Simulation summary

Compound & Symmetry & Method & Result \\
\hline
Cd3S5SeZn3 & P3m1 & Stillinger-Weber (force field) & elastic stiffness constant C44 35.69 GPa; polycrystalline Poisson's ratio ν (Hill average) 0.275; polycrystalline longitudinal sound velocity 5.186 km s⁻¹; speed of sound (shear waves, polycrystal) 2.890 km s⁻¹; elastic-constant Debye temperature TD 338.1 K \\
Al3In2N5 & R-3m & MACE-MPA-0 (machine-learned potential) & elastic stiffness constant C44 121.3 GPa; polycrystalline Poisson's ratio ν (Hill average) 0.259; polycrystalline longitudinal sound velocity 8.055 km s⁻¹; speed of sound (shear waves, polycrystal) 4.596 km s⁻¹; elastic-constant Debye temperature TD 699.4 K \\
CdZnS2 & R3m & Stillinger-Weber (force field) & elastic stiffness constant C44 32.26 GPa; polycrystalline Poisson's ratio ν (Hill average) 0.291; polycrystalline longitudinal sound velocity 5.365 km s⁻¹; speed of sound (shear waves, polycrystal) 2.913 km s⁻¹; elastic-constant Debye temperature TD 344.6 K \\
Ga3In2Y3 & P-6m2 & PET-OMat-S (machine-learned potential) & elastic stiffness constant C44 28.94 GPa \\
Y5Bi3 & P63/mcm & PET-OMAD-S (machine-learned potential) & elastic stiffness constant C44 29.55 GPa \\
Ti2VCN2 & P-3m1 & PET-OMat-S (machine-learned potential) & elastic stiffness constant C44 190.9 GPa; polycrystalline Poisson's ratio ν (Hill average) 0.230; polycrystalline longitudinal sound velocity 9.681 km s⁻¹; speed of sound (shear waves, polycrystal) 5.734 km s⁻¹; elastic-constant Debye temperature TD 892.9 K \\
Al2CuHgO4 & P-6m2 & SevenNet-l3i5 (machine-learned potential) & elastic stiffness constant C44 15.13 GPa; polycrystalline Poisson's ratio ν (Hill average) 0.340 \\
BiGa3N2 & I-4m2 & PET-OMAD-S (machine-learned potential) & elastic stiffness constant C44 4.57 GPa; polycrystalline Poisson's ratio ν (Hill average) 0.392 \\